Simulation summary

1. AuAg3 (space group C2/m), (010) surface, 7.2 Å film: r²SCAN average nearest-neighbor distance 2.823 Å, film thickness measured between the outermost atomic centers 5.668 Å, shortest interatomic contact 2.794 Å
2. tetragonal NbSn₂ (space group I4/mmm, No. 139), (001) surface, 9.3 Å film: r²SCAN average nearest-neighbor distance 2.919 Å, film thickness measured between the outermost atomic centers 7.444 Å, shortest interatomic contact 2.906 Å
3. NaO3Cl (space group P213), (110) surface, 9.3 Å film: HSE average nearest-neighbor distance 1.653 Å, film thickness measured between the outermost atomic centers 9.267 Å, shortest interatomic contact 1.469 Å
4. orthorhombic ordered InP₀.₅As₀.₅ (space group Pmc2₁, No. 26), (010) surface, 7.3 Å film: HSE average nearest-neighbor distance 2.570 Å, film thickness measured between the outermost atomic centers 5.511 Å, shortest interatomic contact 2.543 Å
5. orthorhombic SrSnS₂ (space group Pmn2₁, No. 31), (110) surface, 11.7 Å film: GGA-PBEsol average nearest-neighbor distance 2.718 Å, film thickness measured between the outermost atomic centers 10.21 Å, shortest interatomic contact 2.550 Å
6. orthorhombic Au₂Sn₂Sb (space group Cmc2₁, No. 36), (010) surface, 6.3 Å film: r²SCAN average nearest-neighbor distance 2.697 Å, film thickness measured between the outermost atomic centers 5.327 Å, shortest interatomic contact 2.673 Å
7. hexagonal BaBr₂ (space group P-62m, No. 189), (10-10) surface, 7.3 Å film: r²SCAN average nearest-neighbor distance 3.173 Å, film thickness measured between the outermost atomic centers 7.217 Å, shortest interatomic contact 3.097 Å
8. Y2ScAlN4 (space group C2/m), (010) surface, 6.5 Å film: GGA-PBEsol (remark: doubtful: the cells may differ in a second way, such as a distortion that only some of them made, so their differences needn't come from the stated change) average nearest-neighbor distance 2.009 Å, film thickness measured between the outermost atomic centers 5.159 Å
9. Zr2Mo2C3 (space group R3m), (11-20) surface, 6.3 Å film: r²SCAN average nearest-neighbor distance 2.066 Å, film thickness measured between the outermost atomic centers 5.046 Å, shortest interatomic contact 1.971 Å
10. orthorhombic Ti₃Sn, (010) surface, 10.4 Å film: r²SCAN average nearest-neighbor distance 2.799 Å, film thickness measured between the outermost atomic centers 8.863 Å, shortest interatomic contact 2.721 Å
11. Hf3Ta2S2Se8 (space group Cm), sheet, 2 layers: r²SCAN+D3(BJ) average nearest-neighbor distance 2.580 Å, thickness t measured between outermost atomic centres 9.487 Å, mean interlayer distance 6.207 Å
12. KCd2F5 (space group Immm), (100) surface, 7.0 Å film: HSE average nearest-neighbor distance 2.228 Å, film thickness measured between the outermost atomic centers 5.970 Å, shortest interatomic contact 2.134 Å
13. monoclinic Co₄PtNi₈ (space group C2/m, No. 12), (100) surface, 7.8 Å film: r²SCAN average nearest-neighbor distance 2.408 Å, film thickness measured between the outermost atomic centers 7.249 Å, shortest interatomic contact 2.340 Å
14. trigonal SrRuOsO₆ (space group P312, No. 149), (11-20) surface, 10.5 Å film: GGA-PBEsol average nearest-neighbor distance 1.927 Å, film thickness measured between the outermost atomic centers 10.31 Å, shortest interatomic contact 1.709 Å
15. trigonal CsMnVCl₆ (space group P312, No. 149), (11-20) surface, 6.3 Å film: r²SCAN average nearest-neighbor distance 2.416 Å, film thickness measured between the outermost atomic centers 6.273 Å, shortest interatomic contact 2.207 Å
16. tetragonal LaTaO₄ (space group I4₁/a, No. 88), (001) surface, 11.5 Å film: GGA-PBEsol average nearest-neighbor distance 1.962 Å, film thickness measured between the outermost atomic centers 10.34 Å, shortest interatomic contact 1.838 Å
17. rhombohedral Ba₂CuZn (space group R3m, No. 160), (11-20) surface, 8.9 Å film: r²SCAN average nearest-neighbor distance 2.863 Å, film thickness measured between the outermost atomic centers 6.832 Å, shortest interatomic contact 2.447 Å
18. tetragonal YZn₂Ga₂ (space group I4/mmm, No. 139), (100) surface, 8.1 Å film: r²SCAN average nearest-neighbor distance 2.641 Å, film thickness measured between the outermost atomic centers 6.488 Å, shortest interatomic contact 2.412 Å
19. tetragonal Co₄ZnAl₅ (space group P4/mmm, No. 123), (110) surface, 8.0 Å film: r²SCAN average nearest-neighbor distance 2.425 Å, film thickness measured between the outermost atomic centers 6.434 Å, shortest interatomic contact 2.338 Å
20. RuIrCo₃, slab cut parallel to the (010) plane, about 7 Å thick (on the ordered crystal's own axes), with Rh for the outermost Co: GGA-PBEsol average nearest-neighbor distance 2.494 Å, thickness t measured between outermost atomic centres 5.635 Å, dNN between a substituted site and the rest of the film 2.443 Å
21. HgGa4P4Se (space group R3m), (11-20) surface, 5.8 Å film: HSE average nearest-neighbor distance 2.359 Å, film thickness measured between the outermost atomic centers 4.697 Å, shortest interatomic contact 2.318 Å
22. monoclinic TlNi₃O₆ (space group C2/m, No. 12), (010) surface, 4.2 Å film: r²SCAN average nearest-neighbor distance 1.890 Å, film thickness measured between the outermost atomic centers 2.647 Å, shortest interatomic contact 1.762 Å
23. orthorhombic Sr₃SeTe₂ (space group Immm, No. 71), (001) surface, 20.6 Å film: HSE average nearest-neighbor distance 3.204 Å, film thickness measured between the outermost atomic centers 18.76 Å, shortest interatomic contact 3.044 Å
24. Ti4Fe2As3 (space group Amm2), (010) surface, 22.1 Å film: r²SCAN (remark: doubtful) average nearest-neighbor distance 2.496 Å, film thickness measured between the outermost atomic centers 21.60 Å, shortest interatomic contact 2.379 Å
25. trigonal Rb₂LiAlF₆ (space group P-3m1, No. 164), (11-20) surface, 8.8 Å film: HSE average nearest-neighbor distance 1.998 Å, film thickness measured between the outermost atomic centers 8.323 Å, shortest interatomic contact 1.802 Å
26. trigonal TaMoFe₄ (space group P-3m1, No. 164), (10-10) surface, 4.0 Å film: GGA-PBEsol average nearest-neighbor distance 2.395 Å, film thickness measured between the outermost atomic centers 2.757 Å, shortest interatomic contact 2.317 Å
27. PdF3 (space group P321), (10-10) surface, 6.3 Å film: r²SCAN average nearest-neighbor distance 1.920 Å, film thickness measured between the outermost atomic centers 4.220 Å, shortest interatomic contact 1.851 Å
28. tetragonal Zr₄PtGa (space group P4/mcc, No. 124), (101) surface, 8.4 Å film: r²SCAN average nearest-neighbor distance 2.747 Å, film thickness measured between the outermost atomic centers 6.807 Å, shortest interatomic contact 2.617 Å
29. D022 NbAl₃, (100) surface, 5.7 Å film: r²SCAN average nearest-neighbor distance 2.698 Å, film thickness measured between the outermost atomic centers 3.851 Å, shortest interatomic contact 2.674 Å
30. trigonal MgZn₂F₆ (space group P-31m, No. 162), (10-10) surface, 4.4 Å film: HSE average nearest-neighbor distance 1.893 Å, film thickness measured between the outermost atomic centers 3.050 Å, shortest interatomic contact 1.869 Å
31. SrIn5 (space group Cmmm), (100) surface, 4.7 Å film: r²SCAN average nearest-neighbor distance 3.229 Å, film thickness measured between the outermost atomic centers 3.105 Å, shortest interatomic contact 3.135 Å
32. cubic NiSbTe (space group P2₁3, No. 198), (001) surface, 6.3 Å film: r²SCAN average nearest-neighbor distance 2.530 Å, film thickness measured between the outermost atomic centers 4.857 Å, shortest interatomic contact 2.502 Å